Calculated properties

## monoclinic HfO2 with a fluorinated (001) face carrying bridging fluorine at an areal density of 7.6 nm⁻², surface Hf atom (bonded to 4 O and 2 F, and to Cl of the adsorbate; 1.0 Å below the adsorbate-free surface's top heavy atom) beside intact adsorbed SiMe3Cl, θ = 0.95 nm⁻²
PBEsol ΔSCF on r²SCAN+rVV10 geometries results
remark: its lab check passed, but had no case like this; one of several forms of this termination; the surface is metastable, as it has a lower form; at best metastable, as a reacted form is lower; less sure for a transition metal in a compound
XPS chemical shift of Hf 4f7/2 from the substrate component: 0.11 eV